Simulation summary

VTeS in C2/m, No. 12 by r2SCAN+rVV10 → exfoliation energy normalised by in-plane area 21.8 meV/Å^2, exfoliation energy 77 meV atom⁻¹, Fermi-level DOS of the isolated layer 0.40 per eV per atom, work function W of the 2D sheet 5.26 eV, monolayer total magnetic moment 1.42 μB per formula unit
strontium tin sulfide Sr3SnS4 in I4/mmm, No. 139, (101) slab, terminated by a half-occupied layer of SnS over SrS, from the bulk band edges by r2SCAN+rVV10 → VBM depth below vacuum 4.30 eV
gadolinium yttrium oxide Gd3Y13O24 in C2, No. 5, (001) slab, terminated by YO2 over Y2O, from the bulk band edges by HSE06 → VBM depth below vacuum 5.91 eV
beta-MoSi2 (10-11) in P6222, No. 180, terminated by Si over MoSi, from the bulk band edges by HSE06 → VBM depth below vacuum 4.50 eV
γ-brass Co2Zn11, neutral missing Zn atom, Zn-rich growth conditions, 8c site at fractional coordinates (0.4, 0.4, 0.4) by r²SCAN → E_f 0.62 eV
MgCN2 in P63/mmc, No. 194, S replacing N, optimal growth conditions for forming the defect by r2SCAN with HSE06 band edges → formation energy in the +1 charge state with the Fermi level at the valence band maximum 2.05 eV, formation energy in the 0 charge state with the Fermi level at the valence band maximum 4.74 eV, formation energy in the -1 charge state with the Fermi level at the valence band maximum 7.73 eV, formation energy in the -2 charge state with the Fermi level at the valence band maximum 11.98 eV, formation energy in the -3 charge state with the Fermi level at the valence band maximum 16.90 eV
monoclinic ZrO2, diffusion of the F_{O}-v_{O} complex, +1 charge state by RPA+ on HSE06's orbitals (remark: this method missed its lab check) → migration barrier in the (1 0 0) plane 2.62 eV
copper nitride Cu3N in Pm-3m, No. 221, (100) slab, terminated by a half-occupied layer of Cu over Cu2N, from the bulk band edges by HSE06 → VBM depth below vacuum 3.08 eV
barium hafnium oxide BaHf2O5 in C2/m, No. 12, K replacing Ba, Wyckoff position 2a (0, 0, 0) by r2SCAN with HSE06 band edges (remark: further charges may be stable) → unpaired-electron count n_unp at a net charge of 0 1, unpaired-electron count n_unp at a net charge of -1 0.00
Ba2Zr7O16 in R-3, (11-23) surface, ending in 2 O over 3 O by r²SCAN → change in distance of the outermost O atoms from the slab midplane on relaxation -0.07 angstrom
Ga3O3(PO4) in R3m, No. 160, N replacing O, Wyckoff position 3a (0, 0, 0.82) by r2SCAN with HSE06 band edges → unpaired-electron count n_unp at a net charge of +1 2, unpaired-electron count n_unp at a net charge of 0 1, unpaired-electron count n_unp at a net charge of -1 0.00
L10 CoNi (101) in P4/mmm, No. 123, terminated by CoNi over CoNi by r²SCAN → change in distance of the outermost Co atoms from the slab midplane on relaxation -0.06 angstrom, change in distance of the outermost Ni atoms from the slab midplane on relaxation -0.03 angstrom
IrP2 in P21/c, self-trapped hole by r²SCAN (remark: no self-trapped carrier was found) → polaron binding energy 0.00 eV
Lu2WO6 in P2/c, (10-1) surface, ending in 2 O over W, from the bulk band edges by HSE06 → VBM depth below vacuum 8.77 eV
Ba3Ti2S7 in I4/mmm, (001) surface, ending in S over Ba, from the bulk band edges by r²SCAN → conduction band minimum below the vacuum level 3.86 eV
hafnium zirconium oxide HfZrO4 in Pc, No. 7, Ga replacing Hf neighboring Si replacing Hf, long-range-ordered alloy by r²SCAN → metastable transition level ε(1-/2-) measured from the VBM 4.45 eV
Mo5B2P (101) in I4/mcm, No. 140, terminated by a half-occupied layer of P over Mo by r²SCAN → workfunction 4.39 eV
4H-SiC in P63mc, Al on Si's site next to Mg on Si's site by HSE06 → transition level ε(0/1-) measured from the VBM 0.65 eV, transition level ε(0/1-) measured down from the CBM 2.49 eV, transition level ε(1-/2-) measured from the VBM 1.03 eV, transition level ε(1-/2-) measured down from the CBM 2.11 eV, transition level ε(2-/3-) measured from the VBM 1.82 eV, transition level ε(2-/3-) measured down from the CBM 1.32 eV
GaP3O9 (100) in P21/c, No. 14, terminated by 2 O over Ga by r²SCAN → surface energy per unit area 0.61 J/m^2
beta-Si3N4 in P63/m, Ge on Si's site next to interstitial O by HSE06 → M_tot (q = 0) 0 μ_B
TlSb3F18 in P-3, No. 147 by HSE06 → computed band gap energy E_g of the free-standing monolayer 4.94 eV
C14 YOs2 in P63/mmc, (10-11) surface, ending in half a plane of Os over YOs by r²SCAN → change in distance of the outermost Os atoms from the slab midplane on relaxation -0.34 angstrom
indium sulfide In2S3 in I41/amd, No. 141, (110) slab, terminated by a half-occupied layer of In3S6 over In, from the bulk band edges by HSE06 → conduction band minimum below the vacuum level 5.10 eV
Sn2TeSe6 in C2/m, No. 12, Se self-interstitial by r2SCAN+rVV10 with HSE06 band edges (remark: further charges may be stable) → transition level ε(2+/0) measured from the VBM 0.29 eV, transition level ε(2+/0) measured down from the CBM 0.30 eV